| crystal | case | functional | remark | result |
|---|---|---|---|---|
| bare Ru(0001) | inhibitor layer of chlorotrimethylsilane (bound by SiMe3Cl → SiC3H8Cl* + ½ H2), 1.57 nm² cell | optB88-vdW//r2SCAN+rVV10 | r2SCAN+rVV10 missed its lab check on layers' densities and losses; a denser layer of further products may form; a molecule has in effect broken; another form might fill its gaps | reaction energy per added molecule from 0.6 to 1.9 per nm² -1.00 eV |
| Si(111) with every atop Si site capped by one H atom | ordered monolayer of the alkene C6H12 (Si-H* + R-CH=CH2 → Si-CH2CH2R*, R = butyl) | r2SCAN+rVV10 on rev-vdW-DF2 geometries | not checked against measurements; a small difference, which magnifies errors | reaction energy per additional molecule as coverage goes from 3.13 to 3.91 nm⁻² (negative if favourable) -1.9 eV; reaction energy per additional molecule as coverage goes from 3.91 to 5.21 nm⁻² (negative if favourable) -0.6 eV |
| clean Mo(110) surface | inhibitor layer of butyl(dimethylamino)dimethylsilane (bound by SiMe2(nBu)(NMe2) → SiC8H20N* + ½ H2), 1.54 nm² cell | RPBE//r2SCAN+rVV10 | r2SCAN+rVV10 missed its lab check on layers' densities and losses; its electronic state is in doubt | reaction energy per added molecule from 2 to 2.6 per nm² 2.16 eV |
| clean (111) facet of Cu2O | ordered monolayer of the carboxylic acid C3H6O2 (R-COOH → RCOO* + H*, R = ethyl, H* on a surface anion) | optB88-vdW on rev-vdW-DF2 geometries | not checked against measurements; a non-stoichiometric surface may be more stable; a small difference, which magnifies errors; at one density or more, not every molecule is bonded to the surface; at one density or more, protons moved, so the layer isn't quite the equation's product; at one density or more, includes a rearrangement of the surface | reaction energy per additional molecule as coverage goes from 3.23 to 4.84 nm⁻² (negative if favourable) -1.2 eV |